Simulation summary

Q: What does HSE06 ΔSCF give for an Al atom (bonded to 4 O at 1.77 to 1.87 Å and 1 P at 2.64 Å; bonded to the added P; 1.5 Å into the amorphous Al2O3 from the interface) at a Si dangling bond (backed by two Si and one O) with P in place of the Si (charge -2; 0.5 Å into the Si from the interface) in a stack of Al2O3 on Si(001) (remark: atoms' shifts narrowly missed their lab check; one small model of the interface; includes a wider rearrangement of the stack; the defect has rebonded away from its first site; the frozen core made Al's shifts 12% off in test molecules)?
A: The core-level Al 2p binding-energy shift (relative to the same atom without the defect) is -1.23 eV.